Simulation summary

| compound | symmetry | case | functional | result |
|---|---|---|---|---|
| wurtzite AlN | P63mc | O on N's site next to a vacancy of N, charge -1, spin 1/2, about Cs symmetry, nucleus: N with 4 Al at 1.86 to 1.91 Å, 3.46 Å from the atom with the most spin, mean of 2 alike | DD-PBE0 on HSE06 geometries | a_iso(¹⁴N) 23.2 MHz; ¹⁴N dipolar HFCC A_dip (A∥ = A_iso + 2A_dip) 2.42 MHz; ¹⁴N quadrupole coupling constant e²qQ/h 0.21 MHz; ∫(ρ↑ − ρ↓) dV over the atom's Voronoi cell 0.055 electrons |
| GaN | - | defect pair of B incorporated on the Ga sublattice and B incorporated on the Ga sublattice (B_Ga–B_Ga), charge +1, spin 1/2, about C1 symmetry, nucleus: N with 1 B at 1.64 Å and 3 Ga at 1.99 to 2.01 Å, 2.49 Å from the atom with the most spin | PBEsol on HSE06 geometries | a_iso(¹⁴N) 14.7 MHz; ¹⁴N dipolar HFCC A_dip (A∥ = A_iso + 2A_dip) 5.12 MHz; ¹⁴N quadrupole coupling constant e²qQ/h 0.93 MHz; ∫(ρ↑ − ρ↓) dV over the atom's Voronoi cell 0.100 electrons |
| beta-Si3N4 | P63/m | interstitial C, charge 0, spin 1, about Cs symmetry, nucleus: N with 3 Si at 1.71 to 1.73 Å, 3.92 Å from the atom with the most spin | DD-PBE0 on HSE06 geometries | a_iso(¹⁴N) 2.48 MHz; ¹⁴N dipolar HFCC A_dip (A∥ = A_iso + 2A_dip) 0.44 MHz; ¹⁴N quadrupole coupling constant e²qQ/h -2.38 MHz; ∫(ρ↑ − ρ↓) dV over the atom's Voronoi cell 0.015 electrons |
| Si2N2O | Cmc21 | Cu on Si's site, charge -1, spin 1, about C1 symmetry, nucleus: N with 2 Si at 1.69 Å and 1 Cu at 1.89 Å, 1.89 Å from the atom with the most spin | hybrid DFT (HSE06) | a_iso(¹⁴N) 22.5 MHz; ¹⁴N dipolar HFCC A_dip (A∥ = A_iso + 2A_dip) 6.36 MHz; ¹⁴N quadrupole coupling constant e²qQ/h -2.12 MHz; asymmetry parameter of the electric-field-gradient (EFG) tensor 0.75; ∫(ρ↑ − ρ↓) dV over the atom's Voronoi cell 0.312 electrons; s-projected spin magnetization within the atom's PAW sphere 0.019 electrons |